Calculated properties

Ta2Rh5Pt (space group Pbam); r²SCAN; states at the Fermi level per eV per atom of its element (Ta 5d): 0.16; states at the Fermi level per eV per atom of its element (Rh 4d): 0.66; states at the Fermi level per eV per atom of its element (Pt 5d): 0.45
Ca2Pt4GeAs3 (space group No. 115); r²SCAN; states at the Fermi level per eV per atom of its element (Ca 3d): 0.35; states at the Fermi level per eV per atom of its element (Pt 5d): 0.52; states at the Fermi level per eV per atom of its element (Ge 4s): 0.16; states at the Fermi level per eV per atom of its element (Ge 4p): 0.38; states at the Fermi level per eV per atom of its element (As 4s): 0.089; states at the Fermi level per eV per atom of its element (As 4p): 0.55
Zr4CuZn (space group No. 97); r²SCAN; states at the Fermi level per eV per atom of its element (Zr 4d): 1.39; states at the Fermi level per eV per atom of its element (Cu 3d): 0.18; states at the Fermi level per eV per atom of its element (Zn 3d): 0.027
Yb2Cu2In (space group P4/mbm); r²SCAN; states at the Fermi level per eV per atom of its element (Yb 5d): 0.51; states at the Fermi level per eV per atom of its element (Yb 4f): 1.08; states at the Fermi level per eV per atom of its element (Cu 3d): 0.077; states at the Fermi level per eV per atom of its element (In 5s): 0.029; states at the Fermi level per eV per atom of its element (In 5p): 0.70
YSc5Ag4 (space group No. 123); r²SCAN; states at the Fermi level per eV per atom of its element (Y 4d): 0.97; states at the Fermi level per eV per atom of its element (Sc 3d): 0.89; states at the Fermi level per eV per atom of its element (Ag 4d): 0.061
K2U2NpS6 (space group No. 12); r2SCAN+rVV10; states at the Fermi level per eV per atom of its element (U 6d): 0.061; states at the Fermi level per eV per atom of its element (U 5f): 0.62; states at the Fermi level per eV per atom of its element (Np 6d): 0.073; states at the Fermi level per eV per atom of its element (Np 5f): 0.045; states at the Fermi level per eV per atom of its element (S 3p): 0.020
BaAlSi (space group No. 62); r²SCAN; states at the Fermi level per eV per atom of its element (Ba 5d): 0.30; states at the Fermi level per eV per atom of its element (Al 3p): 0.18; states at the Fermi level per eV per atom of its element (Si 3p): 0.18
AgOsOCl4 (space group No. 2); r2SCAN+rVV10; states at the Fermi level per eV per atom of its element (Ag 4d): 0.44; states at the Fermi level per eV per atom of its element (Os 5d): 1.40; states at the Fermi level per eV per atom of its element (O 2p): 0.22; states at the Fermi level per eV per atom of its element (Cl 3p): 0.34